## Hf2CN (P4/mmm, no. 123), (110)-oriented surface, thickness t = 9.2 Å
PBE results
surface formation energy: 1.5 J/m²

## ordered Al0.75Ga0.25Te0.25Se0.25S0.5 (P1, no. 1)
SevenNet-l3i5 (machine-learned potential) results
B0: 32 GPa

## VFeSi2 (P21, no. 4), (100)-oriented surface, thickness t = 13.7 Å
PBE results
remark: doubtful
mean density of states in a window of roughly ±0.2 eV centred on EF: 0.975 states/eV per atom

## LiCuIn2Se4 (I-4), neutral Cu vacancy, 32-atom cell, from the pure elements
PBE results
remark: doubtful: it includes the strain energy of another functional's geometry
formation energy E_f: 0.4 eV